Simulation summary

| Crystal | Symmetry | Case | Functional | Remark | Result |
|---|---|---|---|---|---|
| in-layer Li interstitial defect in free-standing ML 2H-MoSe2 | - | - | r2SCAN+rVV10 | the same atoms are lower as another defect; not checked against measurements | binding energy of the free neutral atom to the sheet (positive if bound) -1.10 eV |
| beta-Si3N4 | P63/m | As on N's site, on the N site with 3 Si neighbours at a mean 1.74 Å, net spin 0 μB at charge 0 and 1 μB at charge -1 | r2SCAN + one-dimensional multiphonon theory with HSE06 coupling | one charge is never the lowest (negative U); other routes probably dominate; such values missed their lab check badly, and real capture can be far faster | direct non-radiative multiphonon capture cross-section for holes at 300 K, defect initially in charge state -1 3.6e-24 cm² |
| bare Ru(0001) surface | - | reaction Ru(tmm)(CO)3 → C7H5O3Ru* + H* (by C-H scission; Ru(tmm)(CO)3 = tricarbonyl(trimethylenemethane)ruthenium) at a full inhibitor layer of 2,2,6,6-tetramethyl-3,5-heptanedione (enol) (bound by Hthd → C11H19O2* + ½ H2; 1.9 per nm²), 1.57 nm² supercell | rev-vdW-DF2//r2SCAN+rVV10 | not checked against measurements; the inhibitors move aside, over an unknown barrier | ΔE_rxn (separated reactants → adsorbed products) 1.37 eV |
| OH⁻ + CF3SO2 fragmentation channel in DEA to gaseous CF3SO3H | - | parent molecule: trifluoromethanesulfonic acid | B2GP-PLYP-D3(BJ)//ωB97X-D3(BJ) | not checked against measurements | 0 K thermochemical threshold energy 1.90 eV |
| amorphous Ga-Zn oxide (Ga:Zn = 1:5) | - | Zn atom (neighbours O at 1.86, 1.91 and 1.91 Å; nearest metal Zn at 2.80 Å; 2.41 Å from the defect) at an O vacancy (charge +2; the missing O was bonded to 4 Zn; nearest metals Zn at 1.9 Å, Zn at 2.4 Å, Zn at 2.7 Å, Zn at 2.8 Å and Ga at 3.1 Å) | r2SCAN ΔSCF | not checked against measurements; a learned potential made the glass; includes a lasting rearrangement of the glass; without the cell's charged background, about 0.2 eV higher per unit of positive charge | zinc 2p core-level binding energy minus its mean value in the film without defects 0.91 eV |
| amorphous SiO2 with 4.1 OH per nm² | - | reaction [C4H10O2Si]H* + Ru(EtCp)2 → [C4H10O2Si]Ru(EtCp)* + EtCpH (Ru(EtCp)2 = bis(ethylcyclopentadienyl)ruthenium) at a full inhibitor layer of butyltrihydroxysilane (bound by Si(nBu)(OH)3 + H* → SiC4H11O2* + H2O; 2.8 per nm²), less one molecule per cell,, 1.45 nm² cell, gas at 10 Pa | transition-state theory on r2SCAN+rVV10 | not checked against measurements; an unconfirmed saddle; one patch of a glass that a learned potential made; the product can fall back, so it assumes a further step that takes 1 s; the separated products may be too high; the slab has a lower form; with estimated vibrations | base-10 logarithm of the per-site net rate in s⁻¹ at 150 °C, assuming no competing reactions -18.4; base-10 logarithm of the per-site net rate in s⁻¹ at 250 °C, assuming no competing reactions -15.7; base-10 logarithm of the per-site net rate in s⁻¹ at 350 °C, assuming no competing reactions -13.0 |
| monoclinic hafnium(IV) oxide | P21/c | Al_Hf–F_i complex, charge -1, spin 1/2, about C1 symmetry, nucleus: Hf with 7 O at 2.06 to 2.36 Å and 1 F at 2.20 Å, 2.24 Å from the atom with the most spin | r2SCAN on HSE06 geometries | this charge is never the stable one | site spin magnetisation (Voronoi-cell integration) -0.003 electrons |
| the aqueous cleavage of the Ge-Ge bond of GeH2(GeH3)-GeH3 (a cluster model of germanium) by NH3 | - | 3 further explicit waters, etchant at 1 mol/L, an alternative to the lowest path found, direct path with no adduct | PBE0-D3(BJ)/SMD//B3LYP-D4 | this method missed its lab check; rough, as a constrained structure stands in for a saddle; ωB97M-V's barriers for Ge and SiGe are far above those from measured etch rates | free energy of activation ΔG_act (25 °C, max. rise from reactants or any prior minimum) 151.8 kJ mol⁻¹ |
| Pca2_1 ZrO2 (100) slab in vacuum (8 cation layers) | - | polar along c, both faces bare | r2SCAN+rVV10 | this method missed its lab check | deviation of the cation interplanar spacing d_1,2 from its bulk value (planes indexed from the surface, averaged over the two film surfaces) 1.3 %; deviation of the cation interplanar spacing d_2,3 from its bulk value (planes indexed from the surface, averaged over the two film surfaces) 0.8 %; deviation of the cation interplanar spacing d_3,4 from its bulk value (planes indexed from the surface, averaged over the two film surfaces) 0.4 %; deviation of the cation interplanar spacing d_4,5 from its bulk value (planes indexed from the surface, averaged over the two film surfaces) 0.3 % |
| bare W(110) | - | diethyl disulfide adsorbed, 1.13 nm² cell | transition-state theory on optB88-vdW//r2SCAN+rVV10 | not checked against measurements; a lower, reacted state exists | Arrhenius activation energy Ea,des for desorption of the intact molecule, T = 250 °C 2.09 eV; log10 of the first-order rate constant for molecular desorption in s⁻¹ at 150 °C -7.2; log10 of the first-order rate constant for molecular desorption in s⁻¹ at 250 °C -2.4; log10 of the first-order rate constant for molecular desorption in s⁻¹ at 350 °C 0.8; log10 of the first-order rate constant for molecular desorption in s⁻¹ at 450 °C 3.1 |
| the reaction SiClF3* → SiF3* + Cl* on Co/Si-terminated CoSi(100) | - | - | rev-vdW-DF2 | not checked against measurements | ΔE of reaction with adsorbates at infinite separation -1.01 eV |
| Si(110), with one H on each top Si atom | - | etch step (*Si)(*SiH)2SiH + H2(g) → (*SiH)2SiH2 + *SiH (H2 breaking the Si-Si back bond), 1.25 nm² cell | r2SCAN+rVV10 | - | length of the new Si-H bond in the product (shorter of two) 1.49 Å; length of the new Si-H bond in the product (longer of two) 1.49 Å |